Computed values

surface reaction IrO(CH<sub>2</sub>CHCH<sub>2</sub>)_ads → IrO_ads + CH<sub>2</sub>CHCH<sub>2</sub>_ads over Ir(100) by harmonic transition-state theory on r²SCAN+rVV10//rev-vdW-DF2 (remark: the same calculation in rev-vdW-DF2 missed its lab check on barriers; DFT didn't follow the whole path) → log10 of the forward rate constant in s⁻¹ (200 °C) 3.3, log10 of the forward rate constant in s⁻¹ (300 °C) 4.9, log10 of the forward rate constant in s⁻¹ (400 °C) 6.0, log10 of the backward rate constant in s⁻¹ (300 °C, per site at unit coverages) -4.0
reaction AlH3(N(CH3)3)* → AlH3* + N(CH3)3* on Mo(110) precovered with 2.3 (Cp) per nm², slab cell with a surface area of 1.75 nm² by harmonic transition-state theory on optB88-vdW//rev-vdW-DF2 (remark: the same calculation in rev-vdW-DF2 missed its lab check on clean surfaces' barriers; it may split as it lands; may be too fast, as any rise to the separated fragments isn't counted) → log10 of the forward rate constant in s⁻¹ (200 °C) 4.7, log10 of the forward rate constant in s⁻¹ (300 °C) 6.3, log10 of the forward rate constant in s⁻¹ (400 °C) 7.4
elementary step RhF<sub>6</sub>* → RhF<sub>5</sub>* + F* on O-covered Rh(111) with 9.9 preadsorbed O atoms per nm², slab cell with a surface area of 1.01 nm² by harmonic transition-state theory on optB88-vdW//rev-vdW-DF2 (remark: the same calculation in rev-vdW-DF2 missed its lab check on clean surfaces' barriers; the layer rearranges into a higher form than its reference, and a lower one may exist; the barrier may be too high, as the path starts above the reactants' lowest state; the search may have missed a lower arrangement of the layer; no saddle was found on the path; may be too fast, as any rise to the separated fragments isn't counted) → log10 of the forward rate constant in s⁻¹ (200 °C) -1.1, log10 of the forward rate constant in s⁻¹ (300 °C) 1.5, log10 of the forward rate constant in s⁻¹ (400 °C) 3.4
reaction Ru(Me-amd)2(CO)2* → Ru(Me-amd)2(CO)* + CO* on Ru(0001) precovered with 5.0 CH3 per nm², 1.59 nm² cell, Me-amd: N,N'-dimethylacetamidinate by harmonic transition-state theory on optB88-vdW//rev-vdW-DF2 (remark: the same calculation in rev-vdW-DF2 missed its lab check on clean surfaces' barriers; may be too fast, as any rise to the separated fragments isn't counted) → log10 of the forward rate constant in s⁻¹ (200 °C) 7.9, log10 of the forward rate constant in s⁻¹ (300 °C) 8.9, log10 of the forward rate constant in s⁻¹ (400 °C) 9.7